Computed values

r2SCAN predicts that Tl on the Al site in Mo$_{3}$Al$_{2}$C [P4$_{1}$32, no. 213] (on 1 of 8 sublattice sites) has a density of states N(E) averaged over approximately E$_{F}$ ± 0.4 eV of 0.616 states/eV per atom.

r2SCAN predicts that Hf$_{4}$NbC$_{5}$(100) surface [I4/m, no. 87] (film thickness 3.6 Å) has an E$_{surf}$ of 2.77 J/m^2.

r2SCAN gives a nanosheet of Zr$_{2}$NbTe$_{6}$ [C2/m, no. 12] (1-layer) a WF of 4.80 eV.

PBEsol gives CdSn$_{2}$As$_{2}$ [R-3m, no. 166] a V/N of 23.8 Å^3/atom.

PBEsol predicts that Ni$_{4}$Cu$_{3}$Zn [I4/mmm, no. 139] (remark: doubtful) has a density of states N(E) averaged over approximately E$_{F}$ ± 0.2 eV of 1.231 states/eV per atom.

PBEsol predicts that Sr substituting for Rb in Rb2CoS2 [Ibam] (1 in 12) (remark: not the ground state) has a density of states N(E) averaged over approximately E$_{F}$ ± 0.4 eV of 0.562 states/eV per atom, a spin polarisation in the vicinity of the Fermi level of -72.39 %, a total magnetic moment per cell of 17 μB and a maximum spin magnetic moment on a single atom of 2.128 μB.

v2-sregTM gives TaTe$_{5}$ [Cmcm, no. 63] a density of states N(E) averaged over approximately E$_{F}$ ± 0.4 eV of 0.465 states/eV per atom.

OFR2 predicts that a neutral H interstitial in CeC$_{3}$O$_{6}$H$_{3}$ [R3m, no. 160] (relative to the pure elements, supercell of 26 atoms) (remark: doubtful: it includes the strain energy of another functional's geometry) has a formation energy of 0.49 eV.